Computed values

At the GAM level, the (100) face of Y₃IrO (Cmcm) (7.3 Å film) shows a N(E) within ~0.2 eV of EF of 0.712 states/eV per atom.
At the HISS level, half-Heusler YbPtSb shows a N(E) within ~0.2 eV of EF of 0.644 states/eV per atom and a mean Fermi speed of 5.245 10⁵ m/s.
According to GAM, Ca₂Ag (P6̄2m) (remark: doubtful) has a N(E) within ~0.2 eV of EF of 0.657 states/eV per atom.
According to PBEsol+SOC, the (001) face of CoPd₂ (Immm) (16.2 Å film) has a N(E) within ~0.2 eV of EF of 1.098 states/eV per atom, a largest atomic spin magnetic moment of 2.058 Bohr magnetons and a magnitude of the largest atomic orbital magnetic moment of 0.091 Bohr magnetons.
At the DFT (r2SCAN) level, FePd₃ (R3̄m) shows a N(E) within ~0.2 eV of EF of 0.745 states/eV per atom, a mean Fermi speed of 4.318 10⁵ m/s, a spin polarisation in the vicinity of the Fermi level of -52.20 % and a largest atomic spin magnetic moment of 3.330 Bohr magnetons. Experimentally, FePd3 (Pm-3m) has an ordered moment of 2.86 μB (for Fe, ordered alloy, neutron diffraction).
At the optPBE-vdW level, the (112̄0) face of TaNbW₄ (P3̄m1) (9.0 Å film) shows a N(E) within ~0.2 eV of EF of 0.739 states/eV per atom.
According to DFT (PBEsol), the (110) face of Pt₂Au (I4/mmm) (7.9 Å film) has a N(E) within ~0.2 eV of EF of 1.295 states/eV per atom.
According to DFT (PBEsol), the (001) surface of Nb2V2C3 (C2/m) (14.9 Å film) has a N(E) within ~0.2 eV of EF of 0.566 states/eV per atom.
According to DFT (PBEsol), the (101) surface of Sr3Co2O4Cl2 (I4/mmm) (3.8 Å film) has a N(E) within ~0.2 eV of EF of 0.745 states/eV per atom, a spin polarisation in the vicinity of the Fermi level of -97.16 % and a largest atomic spin magnetic moment of 2.267 Bohr magnetons.
At the hybrid DFT (HSE06) level, the (001) face of Mg₄ScSe₅ (I4/mmm) (13.7 Å film) shows a N(E) within ~0.2 eV of EF of 0.231 states/eV per atom.
According to mBEEF, the (110) face of Rh₈Cu (I4/mmm) (11.3 Å film) has a N(E) within ~0.2 eV of EF of 1.514 states/eV per atom.
According to DFT (r2SCAN), a slab model of the (100) surface of ZrAu₂ (about 7 Å thick, with Cu for the outermost Au) has a N(E) within ~0.2 eV of EF of 0.488 states/eV per atom, a spin polarisation in the vicinity of the Fermi level of 39.00 % and a largest atomic spin magnetic moment of 0.594 Bohr magnetons.
At the hybrid DFT (HSE06) level, the (311) face of face-centered cubic Ag (4.9 Å film) shows a N(E) within ~0.2 eV of EF of 0.269 states/eV per atom.
According to r2SCAN+rVV10+SOC, an atomically thin sheet of HfMoSn₃Se₁₀ (Cm) (2 layers) has a N(E) within ~0.2 eV of EF of 0.270 states/eV per atom.
According to HSEsol, the (110) face of VRh₈ (I4/mmm) (11.3 Å film) has a N(E) within ~0.2 eV of EF of 0.899 states/eV per atom.
According to HSE03, the (110) face of YHf₄Ru₅ (P4/mmm) (9.1 Å film) has a N(E) within ~0.2 eV of EF of 0.578 states/eV per atom.
At the r2SCAN+SOC level, Cu2SnTe3 (Imm2) shows a N(E) within ~0.2 eV of EF of 0.090 states/eV per atom.
At the r2SCAN+SOC level, Mg5PdCu4 (P4/mmm) shows a N(E) within ~0.2 eV of EF of 0.327 states/eV per atom.
At the DFT (r2SCAN) level, the (112̄0) face of BaLa₂Co (R3̄m) (8.1 Å film) shows a N(E) within ~0.2 eV of EF of 1.343 states/eV per atom.
At the DFT-LDA level, a slab model of the (0001) surface of Ni₂Sn₃ (about 12 Å thick, with Ge for the outermost Sn) (remark: doubtful) shows a N(E) within ~0.2 eV of EF of 0.507 states/eV per atom.
At the DFT (r2SCAN) level, TaNb₂ (I4/mmm) shows a N(E) within ~0.2 eV of EF of 1.405 states/eV per atom and a mean Fermi speed of 4.844 10⁵ m/s.
At the DFT-LDA level, a (001) film of CaGaAl2 (about 11 Å thick (on the ordered crystal's own axes), with Sn for the outermost Al) (remark: doubtful) shows a N(E) within ~0.2 eV of EF of 0.384 states/eV per atom.
According to hybrid DFT (HSE06), K₂NaCdF₆ (I4/m) (remark: doubtful: the average over energy may be far from the value at the Fermi level itself, and can even change the other way) has a N(E) within ~0.2 eV of EF of 0.833 states/eV per atom.
At the OFR2 level, the (101) face of Cr₈Rh (I4/mmm) (8.1 Å film) shows a N(E) within ~0.2 eV of EF of 1.108 states/eV per atom.